Simulation summary

## monoclinic TiWAl6 (space group C2/m, no. 12), Cd substituting for Al (CdAl) (next to 8 Al, 2 Ti and 2 W), 1 out of 18
r2SCAN results
electronic density of states near the Fermi level (within about 0.4 eV): 0.260 states/eV per atom

## A15 V3Si (space group Pm-3n, no. 223)
PBEsol results
remark: doubtful: the average over energy may be far from the value at the Fermi level itself, and can even change the other way
electronic density of states near the Fermi level (within about 0.4 eV): 1.142 states/eV per atom

## rhombohedral VSiC2 (space group R3m, no. 160), Fe substituting for vanadium (Fe_V), 1 out of 7
PBE results
electronic density of states near the Fermi level (within about 0.4 eV): 0.459 states/eV per atom
degree of spin polarisation around EF: -16.07 %
total magnetization of the cell: 1.835 μB
largest atomic spin magnetic moment: 2.012 μB

## orthorhombic TaTiZnSi (space group Fmmm, no. 69)
AM05 results
electronic density of states near the Fermi level (within about 0.4 eV): 0.548 states/eV per atom

## rhombohedral CuInSTe (space group R3m, no. 160), Pt substituting for Cu (PtCu), 1 out of 7
PBEsol results
electronic density of states near the Fermi level (within about 0.4 eV): 0.307 states/eV per atom

## Nb2WCrN2 (space group P4mm), neutral Nb vacancy (site 2 of 2), 24-atom cell
PBE results
electronic density of states near the Fermi level (within about 0.4 eV): 0.456 states/eV per atom

## tetragonal MnPtFe6 (space group P4/mmm, no. 123), neutral Fe on the Mn site (FeMn), calculated in a cell of 32 atoms
PBEsol results
remark: doubtful
electronic density of states near the Fermi level (within about 0.4 eV): 1.259 states/eV per atom
degree of spin polarisation around EF: -4.86 %
total magnetization of the cell: 27.29 μB
largest atomic spin magnetic moment: 2.160 μB

## Ti4Pt3NiSi8 (space group Pm), neutral Si vacancy (next to 4 Pt and 2 Ti), 32-atom cell
r2SCAN results
electronic density of states near the Fermi level (within about 0.4 eV): 0.555 states/eV per atom

## anti-NiAs-type NbN
optB86b-vdW results
electronic density of states near the Fermi level (within about 0.4 eV): 0.207 states/eV per atom

## trigonal Sn2S3Te (space group P3m1, no. 156), Sb substituting for Te (SbTe), 1 out of 4
PBE+D3(BJ) results
electronic density of states near the Fermi level (within about 0.4 eV): 0.264 states/eV per atom

## hexagonal NbWS2Se2 (space group P-6m2, no. 187), neutral vacancy on the W sublattice (VW), calculated in a cell of 24 atoms
PBE+D3(BJ) results
electronic density of states near the Fermi level (within about 0.4 eV): 0.674 states/eV per atom

## trigonal TiWCN (space group P3m1, no. 156), Zr substituting for Ti (ZrTi), 25% Zr-doped
LDA results
electronic density of states near the Fermi level (within about 0.4 eV): 0.469 states/eV per atom
largest atomic spin magnetic moment: 0.000 μB

## trigonal CoNiTe2 (space group P-3m1, no. 164), Sb substituting for Te (SbTe), 8.33% Sb-doped
PBEsol results
electronic density of states near the Fermi level (within about 0.4 eV): 0.804 states/eV per atom

## orthorhombic Au3Ag3Sn2 (space group Amm2, no. 38), In substituting for Au (InAu) (site 2 of 2), 1 out of 12
r2SCAN results
remark: doubtful
electronic density of states near the Fermi level (within about 0.4 eV): 0.305 states/eV per atom

## trigonal TaSiC2 (space group P3m1, no. 156)
PBEsol results
electronic density of states near the Fermi level (within about 0.4 eV): 0.258 states/eV per atom

## AgTaS3 (space group Cmcm), P substituting for S (4-fold site), 8.33% P
PBE results
electronic density of states near the Fermi level (within about 0.4 eV): 0.182 states/eV per atom

## rock-salt VC (space group Fm-3m), Nb substituting for V, 1 in 16
PBEsol results
electronic density of states near the Fermi level (within about 0.4 eV): 0.539 states/eV per atom

## delta-MoN (space group P63mc), In substituting for Mo (site 1 of 2), 1 in 16
LDA results
electronic density of states near the Fermi level (within about 0.4 eV): 0.403 states/eV per atom

## hexagonal TaMoS2Se2 (space group P-6m2, no. 187), neutral vacancy on the S sublattice (VS), calculated in a cell of 24 atoms
PBE+D3(BJ) results
remark: doubtful
electronic density of states near the Fermi level (within about 0.4 eV): 0.244 states/eV per atom

## tetragonal Li2GaPTe (space group P4/mmm, no. 123), Se substituting for P (SeP), 1 out of 5
PW91 results
electronic density of states near the Fermi level (within about 0.4 eV): 0.224 states/eV per atom

## trigonal WHfS2Se2 (space group P3m1, no. 156), neutral vacancy on the Se sublattice (VSe) (next to 3 Hf), calculated in a cell of 24 atoms
LDA results
electronic density of states near the Fermi level (within about 0.4 eV): 0.256 states/eV per atom

## tetragonal CuSnO2 (space group P4/nmm, no. 129)
optB88-vdW results
electronic density of states near the Fermi level (within about 0.4 eV): 0.301 states/eV per atom

## trigonal Si2CGe (space group P3m1, no. 156)
LDA results
electronic density of states near the Fermi level (within about 0.4 eV): 0.142 states/eV per atom

## trigonal CGeSi6 (space group P3m1, no. 156)
LAK results
electronic density of states near the Fermi level (within about 0.4 eV): 0.065 states/eV per atom

## Ta2NbGe6 (space group C222), Si substituting for Ge (next to 5 Ge, 3 Nb and 2 Ta), 4.17% Si
PBEsol results
electronic density of states near the Fermi level (within about 0.4 eV): 0.337 states/eV per atom

## monoclinic BaSrSi4 (space group P2/m, no. 10), neutral vacancy on the Si sublattice (VSi) (site 1 of 2), calculated in a cell of 24 atoms
PBE results
electronic density of states near the Fermi level (within about 0.4 eV): 0.378 states/eV per atom

## V3CrO8 (space group Cmmm)
vdW-DF-cx results
electronic density of states near the Fermi level (within about 0.4 eV): 0.447 states/eV per atom
degree of spin polarisation around EF: 69.51 %
largest atomic spin magnetic moment: 2.313 μB

## orthorhombic Ta2VC3 (space group Immm, no. 71)
PBE results
electronic density of states near the Fermi level (within about 0.4 eV): 0.461 states/eV per atom
direction-averaged Drude plasma frequency: 5.972 eV
ρ0λ averaged over transport directions: 8.153 10⁻¹⁶ Ω m²
enthalpy of mixing ΔH_mix from the Fm-3m end members TaC and VC: 29.66 meV/atom

## rhombohedral Hf2CO (space group R-3m, no. 166), neutral vacancy on the O sublattice (VO), calculated in a cell of 28 atoms
PBEsol results
electronic density of states near the Fermi level (within about 0.4 eV): 0.292 states/eV per atom

## orthorhombic WReO6 (space group Pmma, no. 51), N substituting for O (NO) (site 5 of 5), 1 out of 24
r2SCAN results
electronic density of states near the Fermi level (within about 0.4 eV): 0.135 states/eV per atom

## Ge2SiC (space group P3m1)
PBE+D3(BJ) results
electronic density of states near the Fermi level (within about 0.4 eV): 0.153 states/eV per atom

## hexagonal HfN (space group P6_3/mmc, no. 194), biaxially strained by -3% in the (0001) plane
rev-vdW-DF2 results
electronic density of states near the Fermi level (within about 0.4 eV): 0.278 states/eV per atom